Calculated properties

Zr at the Σ13 (510)[001] STGB in bcc Mo, substitutional at the most open Mo site, one solute per 0.76 nm² by r2SCAN (remark: this method missed its lab check) => solute segregation energy, referenced to a substitutional site in bulk Mo (negative values favour segregation) -1.27 eV